According to HSE06 hybrid DFT, Sc<sub>2</sub>SeTe<sub>2</sub> (R3m, rhombohedral) has a computed bandgap of 1.03 eV.